Calculated properties

Bi6SeS5Te3 (Cm) by PET-OMat-S+D3(BJ) (machine-learned potential) → VRH shear modulus G 15.83 GPa, E$_{VRH}$ 40.58 GPa, highest Gamma-point phonon wavenumber of the calculated cell 219.6 cm^-1, enthalpy of mixing ΔH$_{mix}$ from the R$\bar{3}$m end members Bi$_{2}$Se$_{2}$Te and Bi$_{2}$S$_{2}$Te -0.273 meV/atom, Poisson's ratio ν$_{H}$ in the Hill approximation 0.282
MnCuGa(11$\bar{2}$0) surface (P$\bar{6}$m2), slab thickness = 4.1 Å by BEEF-vdW → N(E) within ~0.2 eV of E$_{F}$ 0.822 states/eV per atom, spin polarisation in the vicinity of the Fermi level -49.76 %, maximum site-projected spin moment 3.350 μ_B
Ag$_{2}$CdGeTe$_{4}$ (I$\bar{4}$2m), Ga at the Ge position ($\mathrm{Ga_{Ge}}$), sublattice concentration 1/4 by HSE06 → calculated highest occupied to lowest unoccupied eigenvalue gap 0.000 eV
AgCu7 (P4/mmm), (110) surface, 7.4 Å film by EAM (force field) → surface energy 1.23 J m⁻²
Bi$_{2}$Sb$_{2}$Te$_{3}$ (R$\bar{3}$m) by HSE06 (remark: doubtful: it includes the strain energy of another functional's geometry) → ΔH$_{f}$ -0.09 eV atom⁻¹
pyrite-type palladium pernitride (Pa$\bar{3}$), Pt at the Pd position ($\mathrm{Pt_{Pd}}$), sublattice concentration 1/16 by PBE0+SOC (remark: doubtful: the cell isn't fully relaxed) → calculated maximum gap around the Fermi energy 1.182 eV, calculated highest occupied to lowest unoccupied eigenvalue gap 1.182 eV
Y$_{2}$Sc$_{2}$AlN$_{5}$(100) surface (C2/m), slab thickness = 14.1 Å by r2SCAN+rVV10 → surface energy 3.27 J m⁻²
MgTi$_{4}$InN$_{2}$ (P$\bar{6}$m2) by PBEsol → N(E) within ~0.4 eV of E$_{F}$ 0.570 states/eV per atom